First-principles data

* Ag5 Pt1 [P-6m2]: LDA density of states within about 0.2 eV of the Fermi level 0.319 states/eV per atom
* SrLaAgAl [F-43m], on the lattice of SrLaAgSn: AM05 density of states within about 0.2 eV of the Fermi level 0.809 states/eV per atom, mean Fermi velocity 3.650 10⁵ m/s
* CrB-type ZrSi, +1.2% uniaxial strain along [010]: HLE17 density of states within about 0.2 eV of the Fermi level 0.307 states/eV per atom, mean Fermi velocity 4.552 10⁵ m/s
* LaYNiCu [Amm2]: PBEsol density of states within about 0.2 eV of the Fermi level 0.847 states/eV per atom, shear modulus (Hill average) 19.36 GPa, Young's modulus (Hill average) 52.84 GPa, Drude plasma energy (mean over directions) 3.618 eV, resistivity times mean free path, ρλ (mean over directions) 13.47 10⁻¹⁶ Ω m², Poisson's ratio (Hill average) 0.365